Co4Pd3 (I4/mmm) by r²SCAN -> closest Co–Co contact distance 2.44 Å, minimum Co–Pd interatomic distance 2.63 Å, closest Pd–Pd contact distance 2.64 Å
Sc5Ir2Ga5 (Immm, No. 71) by r²SCAN -> minimum Ir–Ga interatomic distance 2.49 Å, closest Ga–Ga contact distance 2.53 Å, minimum Sc–Ir interatomic distance 2.75 Å
Ba3BiRu2O9 (P-3m1) by r²SCAN -> minimum Ru–O interatomic distance 1.94 Å, minimum Bi–O interatomic distance 2.27 Å, minimum Ba–O interatomic distance 2.89 Å
MoTe3SeBr (P-1, No. 2) by r2SCAN+rVV10 -> minimum Mo–Se interatomic distance 2.57 Å, minimum Te–Se interatomic distance 2.65 Å, closest Te–Te contact distance 2.67 Å, minimum Te–Br interatomic distance 2.85 Å
Ag5RhBr12 (C2/m, No. 12) by r2SCAN+rVV10 -> minimum Rh–Br interatomic distance 2.49 Å, minimum Ag–Br interatomic distance 2.58 Å
K3NdAc2Te6 (C2/m) by r2SCAN+rVV10 -> minimum Nd–Te interatomic distance 3.20 Å, minimum Ac–Te interatomic distance 3.31 Å, minimum K–Te interatomic distance 3.50 Å
Sr5In5Sn (P-6m2, No. 187) by r²SCAN -> closest In–In contact distance 2.93 Å, minimum Sr–In interatomic distance 3.25 Å, minimum Sr–Sn interatomic distance 3.51 Å
Ta6W5Al (Immm) by r²SCAN -> minimum Ta–W interatomic distance 2.76 Å, minimum Ta–Al interatomic distance 2.82 Å
La4Ru2Ag3 (C2/c, No. 15) by r²SCAN -> minimum La–Ru interatomic distance 2.41 Å, minimum Ru–Ag interatomic distance 2.73 Å, closest Ag–Ag contact distance 2.80 Å
KBiHg2F8 (Pmmm) by r²SCAN -> minimum Hg–F interatomic distance 2.29 Å, minimum Bi–F interatomic distance 2.31 Å, minimum K–F interatomic distance 2.55 Å
C3BiH9 (P-1, No. 2) by r2SCAN+rVV10 -> minimum C–H interatomic distance 1.09 Å, minimum C–Bi interatomic distance 2.27 Å
SrMg3Ir (Pm-3m, No. 221) by r²SCAN -> minimum Mg–Ir interatomic distance 2.53 Å, minimum Sr–Mg interatomic distance 3.58 Å